Simulation summary

r2SCAN meta-GGA gives In3Tm [Pm-3m, no. 221] a DOS near EF (about ±0.2 eV) of 1.920 states/eV per atom, an avg. Fermi velocity vF of 2.164 10⁵ m/s, a spin polarization P close to the Fermi level of -78.18 % and a largest atomic spin magnetic moment of 1.421 μ_B.